- SnZr<sub>3</sub>N in Cmcm: r²SCAN imaginary dielectric function ε<sub>2</sub> (interband only) at 3 eV 13, imaginary dielectric function ε<sub>2</sub> (interband only) at 5 eV 8.3
- Au<sub>3</sub>Ag<sub>2</sub>Pd<sub>3</sub> in Immm: r²SCAN imaginary dielectric function ε<sub>2</sub> (interband only) at 3 eV 11, imaginary dielectric function ε<sub>2</sub> (interband only) at 5 eV 4.7
- CuNi<sub>3</sub>Mg<sub>2</sub> in R-3m: r²SCAN imaginary dielectric function ε<sub>2</sub> (interband only) at 0.5 eV 74, imaginary dielectric function ε<sub>2</sub> (interband only) at 0.75 eV 45, imaginary dielectric function ε<sub>2</sub> (interband only) at 1 eV 32, imaginary dielectric function ε<sub>2</sub> (interband only) at 1.25 eV 28, imaginary dielectric function ε<sub>2</sub> (interband only) at 1.5 eV 23, imaginary dielectric function ε<sub>2</sub> (interband only) at 2 eV 16
- BiBaO<sub>3</sub> in Pm-3m: r²SCAN imaginary dielectric function ε<sub>2</sub> (interband only) at 3 eV 1.8, imaginary dielectric function ε<sub>2</sub> (interband only) at 5 eV 2.6
- ZrPt5Au2 in Fmmm: r²SCAN imaginary dielectric function ε<sub>2</sub> (interband only) at 3 eV 13, imaginary dielectric function ε<sub>2</sub> (interband only) at 5 eV 8.5
- Ta<sub>10</sub>Ge<sub>6</sub>B in P-31m: r²SCAN imaginary dielectric function ε<sub>2</sub> (interband only) at 0.5 eV 70, imaginary dielectric function ε<sub>2</sub> (interband only) at 0.75 eV 53, imaginary dielectric function ε<sub>2</sub> (interband only) at 1 eV 38, imaginary dielectric function ε<sub>2</sub> (interband only) at 1.25 eV 33, imaginary dielectric function ε<sub>2</sub> (interband only) at 1.5 eV 27, imaginary dielectric function ε<sub>2</sub> (interband only) at 2 eV 25
- AuPd<sub>8</sub>As<sub>2</sub> in C2/m: r²SCAN imaginary dielectric function ε<sub>2</sub> (interband only) at 0.5 eV 76, imaginary dielectric function ε<sub>2</sub> (interband only) at 0.75 eV 45, imaginary dielectric function ε<sub>2</sub> (interband only) at 1 eV 39, imaginary dielectric function ε<sub>2</sub> (interband only) at 1.25 eV 29, imaginary dielectric function ε<sub>2</sub> (interband only) at 1.5 eV 24, imaginary dielectric function ε<sub>2</sub> (interband only) at 2 eV 18
- GaCoGe in P4/nmm: r²SCAN imaginary dielectric function ε<sub>2</sub> (interband only) at 0.5 eV 21, imaginary dielectric function ε<sub>2</sub> (interband only) at 0.75 eV 21, imaginary dielectric function ε<sub>2</sub> (interband only) at 1 eV 11, imaginary dielectric function ε<sub>2</sub> (interband only) at 1.25 eV 11, imaginary dielectric function ε<sub>2</sub> (interband only) at 1.5 eV 11, imaginary dielectric function ε<sub>2</sub> (interband only) at 2 eV 14